## trigonal Zr3C2N (P-3m1)
r2SCAN+SOC results
formation enthalpy: -1.41 eV per atom

## orthorhombic Al2GaIn5As8 (Amm2)
r2SCAN results
formation enthalpy: -0.44 eV per atom

## B1 CrN
LDA results
remark: not the ground state; doubtful: it includes the strain energy of another functional's geometry
formation enthalpy: -0.50 eV per atom
experimental value: formation enthalpy -117.15 kJ/mol (single crystal, 298.15 K, equilibrium nitrogen pressures)

## Rb7KH2Cl2Br4 (Cm)
HSE06 results
formation enthalpy: -1.51 eV per atom

## tetragonal Pt3Rh2 (I4/mmm)
PET-MAD-S 1.6 (machine-learned potential) results
formation enthalpy: -0.06 eV per atom

## orthorhombic BiAu2Sr2 (Cmmm)
PET-OMat-S (machine-learned potential) results
formation enthalpy: -0.80 eV per atom

## Ta2Co3Sn (P63/mmc)
r2SCAN results
formation enthalpy: 0.02 eV per atom

## YbZn2As2 (P-3m1)
HSE06 results
remark: doubtful: it includes the strain energy of another functional's geometry
formation enthalpy: -0.77 eV per atom